DFT results

[r2SCAN meta-GGA] Al2Ni4Ti3 (P-3m1): imaginary dielectric function ε2 (interband only) at 3 eV = 20, imaginary dielectric function ε2 (interband only) at 5 eV = 8.2
[r2SCAN meta-GGA] Pt2Y3 (P-3m1): imaginary dielectric function ε2 (interband only) at 0.5 eV = 39, imaginary dielectric function ε2 (interband only) at 0.75 eV = 28, imaginary dielectric function ε2 (interband only) at 1 eV = 22, imaginary dielectric function ε2 (interband only) at 1.25 eV = 23, imaginary dielectric function ε2 (interband only) at 1.5 eV = 22, imaginary dielectric function ε2 (interband only) at 2 eV = 12
[r2SCAN meta-GGA] Ga2AgCu2 (Cmmm): imaginary dielectric function ε2 (interband only) at 3 eV = 11, imaginary dielectric function ε2 (interband only) at 5 eV = 5.8
[r2SCAN meta-GGA] LaNb2N3 (Immm): imaginary dielectric function ε2 (interband only) at 0.5 eV = 20, imaginary dielectric function ε2 (interband only) at 0.75 eV = 40, imaginary dielectric function ε2 (interband only) at 1 eV = 18, imaginary dielectric function ε2 (interband only) at 1.25 eV = 16, imaginary dielectric function ε2 (interband only) at 1.5 eV = 16, imaginary dielectric function ε2 (interband only) at 2 eV = 17
[r²SCAN+rVV10] AgCuBa2N (P21/m): imaginary dielectric function ε2 (interband only) at 0.5 eV = 17, imaginary dielectric function ε2 (interband only) at 0.75 eV = 10, imaginary dielectric function ε2 (interband only) at 1 eV = 7.4, imaginary dielectric function ε2 (interband only) at 1.25 eV = 8.1, imaginary dielectric function ε2 (interband only) at 1.5 eV = 7.1, imaginary dielectric function ε2 (interband only) at 2 eV = 12
[r2SCAN meta-GGA] Ca2Pd3Ga4 (Cmce): imaginary dielectric function ε2 (interband only) at 0.5 eV = 98, imaginary dielectric function ε2 (interband only) at 0.75 eV = 61, imaginary dielectric function ε2 (interband only) at 1 eV = 47, imaginary dielectric function ε2 (interband only) at 1.25 eV = 28, imaginary dielectric function ε2 (interband only) at 1.5 eV = 20, imaginary dielectric function ε2 (interband only) at 2 eV = 12
[r2SCAN meta-GGA] fluorite-type gadolinium dihydride: imaginary dielectric function ε2 (interband only) at 0.5 eV = 3.2, imaginary dielectric function ε2 (interband only) at 0.75 eV = 22, imaginary dielectric function ε2 (interband only) at 1 eV = 12, imaginary dielectric function ε2 (interband only) at 1.25 eV = 4.6, imaginary dielectric function ε2 (interband only) at 1.5 eV = 3.9, imaginary dielectric function ε2 (interband only) at 2 eV = 2.9
[r²SCAN+rVV10] Bi4Y5Se (I4/m): imaginary dielectric function ε2 (interband only) at 0.5 eV = 2.2, imaginary dielectric function ε2 (interband only) at 0.75 eV = 1.3, imaginary dielectric function ε2 (interband only) at 1 eV = 2.9, imaginary dielectric function ε2 (interband only) at 1.25 eV = 6.9, imaginary dielectric function ε2 (interband only) at 1.5 eV = 7.6, imaginary dielectric function ε2 (interband only) at 2 eV = 11
[r2SCAN meta-GGA] Ta4CoAs (P4/mcc): imaginary dielectric function ε2 (interband only) at 3 eV = 22, imaginary dielectric function ε2 (interband only) at 5 eV = 14
[r²SCAN+rVV10] LaInSnBi (Pmmm): imaginary dielectric function ε2 (interband only) at 0.5 eV = 82, imaginary dielectric function ε2 (interband only) at 0.75 eV = 68, imaginary dielectric function ε2 (interband only) at 1 eV = 46, imaginary dielectric function ε2 (interband only) at 1.25 eV = 33, imaginary dielectric function ε2 (interband only) at 1.5 eV = 21, imaginary dielectric function ε2 (interband only) at 2 eV = 17
[r²SCAN+rVV10] AuAsTe (P-1): imaginary dielectric function ε2 (interband only) at 3 eV = 19, imaginary dielectric function ε2 (interband only) at 5 eV = 7.7
[r2SCAN meta-GGA] Co6LaGe6 (P6/mmm): imaginary dielectric function ε2 (interband only) at 3 eV = 15, imaginary dielectric function ε2 (interband only) at 5 eV = 14